Computed values

Task: estimate the r²SCAN result for SrPtIn2 (space group Cmcm).
Answer: elastic compliance constant s$_{11}$ at T = 0 K 14.7 1/TPa, elastic compliance constant s$_{22}$ at T = 0 K 18.5 1/TPa, elastic compliance constant s$_{33}$ at T = 0 K 17.0 1/TPa, elastic compliance constant s$_{12}$ at T = 0 K -4.85 1/TPa, elastic compliance constant s$_{13}$ at T = 0 K -8.12 1/TPa and elastic compliance constant s$_{23}$ at T = 0 K -3.12 1/TPa

Task: estimate the r2SCAN + spin-orbit coupling result for LaAgSnTe$_3$ (space group P2$_1$/m) (remark: The undoped crystal's own electrons and holes change the coefficient by 10 μV/K or more up to 10¹⁸ per cm³ at 900 K, and the second set's often at heavier doping and lower temperature too. Those values hang on the gap, and on giving electrons and holes the same relaxation time. r2SCAN usually makes a gap too narrow. HSE06 gives these bands a gap of 1.10 eV).
Answer: thermopower of the undoped material at 600 K assuming DOS-proportional scattering 691 uV/K and thermopower of the undoped material at 900 K assuming DOS-proportional scattering 469 uV/K

Task: estimate the r²SCAN result for SnNbF$_6$ (space group C2/m) (remark: has imaginary modes; without LO-TO splitting).
Answer: ω$_{max}$(Γ) 596 cm-1

Task: estimate the r²SCAN result for La$_3$MoN$_5$ (space group I4/mcm).
Answer: distance to the convex hull 12 meV per atom, atomization energy per atom 5.99 eV/atom and volumetric mass density 6.85 g/cm^3